Formula, Space group, Case, Theory, Result, experimental value
orthorhombic GeS, #62, on the r2SCAN+rVV10 structure, an optimally tuned hybrid with spin-orbit coupling, calculated energy band gap 1.7 eV, band gap 1.7 eV (orthorhombic distorted rocksalt)
half-Heusler NbFeSb, -, -, AM05, effective isotropic shear modulus μ 88.5 GPa; isotropic Young's modulus 229 GPa; ν (polycrystalline) 0.293; elastic tensor component C11 345 GPa; elastic tensor component C12 104 GPa; elastic tensor component C13 104 GPa, -